First-principles data

crystal, space group, system, functional, remark, result
2H-stacked MoSe2 (P63/mmc) in which phosphorus substitutes for 1.56% of the selenium atoms (impurity density 5.0×10²⁰ cm⁻³), -, "ordered uncharged dopants in a bulk layered crystal, r2SCAN+rVV10-optimized lattice of the undoped material, spin-orbit effects ignored", LAK on r²SCAN+rVV10 geometries, not checked against measurements, minority-spin spectral weight of the lowest level of the split valence band edge 9 %
magnesium oxide, -, "point defect Cd_{Mg}, net magnetization 1 μB (q = +1), 0 μB (q = 0)", DD-r²SCAN, -, (+/0) CTL above the VBM 1.04 eV; donor ionization energy (+/0) 7.58 eV
monoclinic HfO2, P21/c, "N on O's site next to Ta on Hf's site, charge -1, spin 1/2, on the O site with 4 Hf at a mean 2.20 Å, about C1 symmetry, nucleus: O with 3 Hf at 2.14 to 2.22 Å and 1 Ta at 2.18 Å, 2.18 Å from the atom with the most spin", r²SCAN on HSE06 geometries, in a test radical the isotropic part was over 25% off the all-electron value, isotropic part of the ¹⁷O hyperfine tensor -3.37 MHz; anisotropic part b of the ¹⁷O hyperfine interaction (A∥ = a_iso + 2b) -5.10 MHz
(101) surface of α-cristobalite SiO2 with 4.9 Q³ silanols/nm², -, "band of the symmetric Si-C stretch of CH3 bonded to Si (mixed with the symmetric Si-O stretch of O bonded to two Si; one mode per cell) at the reacting site before the step O-SiMe3* + AlCl3 → O-AlCl2* + SiMe3Cl (earlier: SiMe3(NMe2) binds at O-H and loses NMe2 as HNMe2), 1.6 nm² supercell", r²SCAN+rVV10, "such values missed their lab check in r2SCAN+rVV10; less sure, as it couples to atoms that were held", harmonic frequency 600 cm⁻¹; harmonic frequency of the deuterated isotopologue (D replacing H) 545 cm⁻¹
rutile germanium dioxide, "P42/mnm, no. 136", "point defect Ru_{Ge}, charge 0, spin 1, about D2h symmetry, nucleus: O with 3 Ge at 1.88 to 1.91 Å, 3.93 Å from the atom with the most spin, mean of 8 alike", PBEsol on HSE06 geometries, -, isotropic part of the ¹⁷O hyperfine tensor -1.17 MHz; anisotropic part b of the ¹⁷O hyperfine interaction (A∥ = a_iso + 2b) -0.50 MHz; eQV_zz/h at the ¹⁷O nucleus 7.77 MHz; atomic spin population (Voronoi partitioning) 0.005 electrons
gaseous GeCl(OH)2, -, name: chlorodihydroxogermanium, binary-encounter-Bethe (BEB) theory on G0W0 levels//ωB97X-D3(BJ), not checked against measurements, total electron-impact ionization cross section Q_ion(70 eV) 10.4 Å²; total electron-impact ionization cross section Q_ion(100 eV) 10.2 Å²; total electron-impact ionization cross section Q_ion(200 eV) 8.26 Å²; total electron-impact ionization cross section Q_ion(500 eV) 4.91 Å²; total electron-impact ionization cross section Q_ion(1000 eV) 2.99 Å²
"amorphous multicomponent oxide with In, Ga and Zn cations in a mole ratio of 1:4:1", -, hydroxyl's O at interstitial H (charge +1), r²SCAN ΔSCF, a learned potential made the glass; some sites include a lasting rearrangement of the glass, 1σ of the O 1s CLS (N = 32 sites) 0.36 eV
low-density amorphous InGaZnO4 (5.24 g/cm³), -, "O atom (neighbours Ga at 1.84 Å (which has 4 O), Zn at 1.85 Å (3 O), Zn at 1.90 Å (3 O); 2.82 Å from the defect) at an O vacancy (charge 0; the missing O was bonded to 1 In and 3 Zn; nearest metals Zn at 1.8 Å, In at 1.9 Å, Zn at 2.3 Å and Zn at 2.7 Å), smeared by 1 eV, energy axis anchored to the peak position measured for ZnO", LAK with a full core hole on r²SCAN geometries, not checked against measurements; a learned potential made the glass, O K-edge absorption cross section at the 1st of 4 peaks 1.00 Mb; O K-edge absorption cross section at the 2nd of 4 peaks 0.56 Mb; absolute height of the 3rd of 4 oxygen K-edge absorption peaks 0.50 Mb; photoabsorption cross-section σ at O K-edge peak 4 of 4 0.39 Mb
O adsorbed at 1.6 per nm² on Ge(100)-(2×1) with one H terminating each dimer atom, -, "removal of one surface atom as GeO(g), surface unit cell of 1.28 nm²", r²SCAN+rVV10, "not checked against measurements; a rebuilt layer, which a real surface needn't reach; an upper bound", "energy required for removal at the least strongly held site found, any ligands being taken from the surface 3.89 eV"
amorphous gallium-zinc oxide (1:5 Ga:Zn), -, "Zn atom (bonded to 3 O; 3.92 Å from the defect) at an O vacancy (charge 0; the missing O was bonded to 1 Ga and 3 Zn; nearest metals Zn at 1.6 Å, Ga at 1.6 Å, Zn at 2.4 Å, Zn at 2.4 Å and Ga at 3.2 Å)", HSE06 on r²SCAN geometries, such values missed their lab check; a learned potential made the glass, ⁶⁷Zn quadrupolar coupling constant C_Q 58.4 MHz
ordered Mg0.5Zn0.5Se, "P-4m2, no. 115", "point defect Re_{Mg}, atomically ordered alloy", r²SCAN+rVV10 with HSE06 band edges, "spin-orbit coupling matters here, and is left out; less sure for a partly filled d or f shell; the host's gap may be too narrow", (2+/+) CTL above the VBM 0.97 eV; (2+/+) CTL below the CBM 1.98 eV
Al GB diffusion in fcc Ir (along the Σ3(112)[1-10] STGB), -, -, PBEsol, the same calculation in r2SCAN missed its lab check, E(substitutional Al) − E(most stable Al state there) 0.00 eV; energy difference between the substitutional Al–vacancy pair on Ir sites and the most stable state of Al there 1.64 eV; ΔE of the Al interstitial or interstitialcy vs. the most stable Al configuration there 2.38 eV
surface reaction CH3OH_ads → CH3O_ads + H_ads on Ru(0001) with 5.9 × 10¹⁴ cm⁻² of preadsorbed CO, -, 1.02 nm² surface supercell, optB88-vdW//rev-vdW-DF2, the same calculation in rev-vdW-DF2 missed its lab check on clean surfaces' barriers, "Ea from the adsorbed reactant 1.04 eV; reverse activation energy relative to the separately adsorbed products 1.45 eV; ΔΔE_TS (covered − clean, each vs. gas phase) -0.03 eV"
homogeneous gas-phase silylation step RuOF4 + SiHCl3 → RuO(SiCl3)F3 + HF, -, -, ωB97X-D3(BJ), -, length of the newly formed H–F bond in the second product 0.93 Å; second-product Mayer bond order for the newly created H–F bond 0.97
gaseous ZnEtBr, -, name: bromo(ethyl)zinc, binary-encounter-Bethe (BEB) theory on G0W0 levels//ωB97X-D3(BJ), not checked against measurements, peak position of the electron-impact ionization cross section 72 eV
amorphous Al2O3 with 7.2 OH per nm², -, "O atom (bonded to C and Ti, and to Al of the surface; O-C 1.44 Å, O-Ti 1.99 Å, O-surface Al 1.89 Å) of intact adsorbed Ti(OiPr)4, coverage 0.45 per nm²", r²SCAN+rVV10, "one small patch, and a learned potential made the glass; the surface is metastable, as it has a lower form; a bond of the surface opens", height above the topmost non-hydrogen atom of the adsorbate-free surface -0.1 Å
amorphous In-Ga-Zn oxide (In:Ga:Zn = 3:1:1), -, "O atom (bonded to 1 Ga and 2 Zn; 3.15 Å from the defect) at an O vacancy holding one H (charge +1; as H on metal; the missing O was bonded to 2 In and 2 Zn; nearest metals Zn at 1.9 Å, Zn at 1.9 Å, In at 2.1 Å, In at 2.5 Å and Zn at 3.7 Å)", LAK on r²SCAN geometries, such values missed their lab check; a learned potential made the glass, ¹⁷O quadrupolar coupling constant C_Q 4.94 MHz
silicon, -, "Li_{i}–Au_{Si} complex, charge -1, spin 1/2, about C1 symmetry, nucleus: Si with 4 Si at 2.35 to 2.37 Å, 5.88 Å from the atom with the most spin", r²SCAN on HSE06 geometries, the isotropic part lacks core polarization, ²⁹Si Fermi contact term -23.9 MHz; ²⁹Si dipolar hyperfine coupling T (A∥ = a_iso + 2T) -3.55 MHz
amorphous In-Ga oxide (In:Ga = 2:1), -, "In atom (bonded to 6 O at 2.07 to 2.37 Å), defect-free, quenched sample 8", r²SCAN with semicore states, "such values missed their lab check, which had only other elements; a learned potential made the glass", ¹¹⁵In NMR quadrupolar coupling parameter C_Q -198 MHz
O migration toward the Si/Ti-terminated (0001) face of Ti5Si3 from just beneath it, -, "O_sub → O_ads between lowest-energy sites, starting depth ≤ 2.15 Å, weakest-bound of 5 adatoms per cell (10.4 nm⁻²), the rest coadsorbed", RPBE + harmonic transition-state theory on rescaled rev-vdW-DF2 geometries and vibrations, not checked against measurements; the saddle leads to a state with another adatom moved, decadic logarithm of the 200 °C rate coefficient in s⁻¹ -9.4; decadic logarithm of the 300 °C rate coefficient in s⁻¹ -5.6; decadic logarithm of the 400 °C rate coefficient in s⁻¹ -2.8
a free-standing (100) film of 6 cation layers cut from polar orthorhombic (Pca21) ZrO2, -, "polar axis c, 1×2 cell, bare, doped with 1 Zn for Zr and 1 O vacancy per 51 Å² cell, dopants in the second cation layer", PBEsol on r²SCAN+rVV10 geometries, the same calculation in r2SCAN+rVV10 missed its lab check; the doped film is only metastable with the dopants in the middle; includes a rearrangement of a face with the dopants in the middle, "dopant segregation energy referenced to the mid-film site, negative when segregation is favored -0.736 eV per Zn"
the reaction HfHCpCl2* → HfCpCl2* + H* on Hf/N-terminated HfN(100), -, -, harmonic transition-state theory on RPBE//rev-vdW-DF2, -, "log10 k_fwd (s⁻¹) at 200 °C 3.5; log10 k_fwd (s⁻¹) at 300 °C 5.2; log10 k_fwd (s⁻¹) at 400 °C 6.5; log10 kb (s⁻¹ per site, unit coverages) at 300 °C 9.1"
surface decomposition of C2H2* to CHC* + H* on the Al termination of Ni2Al3(10-11), -, -, harmonic transition-state theory on optB88-vdW//rev-vdW-DF2, the same calculation in rev-vdW-DF2 missed its lab check on barriers, "log10 k_fwd (s⁻¹) at 200 °C -2.4; log10 k_fwd (s⁻¹) at 300 °C 0.4; log10 k_fwd (s⁻¹) at 400 °C 2.3; log10 kb (s⁻¹ per site, unit coverages) at 300 °C 4.6; log10 of the reactive uptake coefficient per gas-surface collision at T = 300 °C 0.0"
borosilicate glass (4 B : 15 Si) with a single Ni interstitial, -, "total cell charge +1, mean over cells of the lowest-energy site", r2SCAN, the glass is a bond-switching model, net atomic charge of Ni from Bader analysis 0.76 e; total magnetisation 1 μB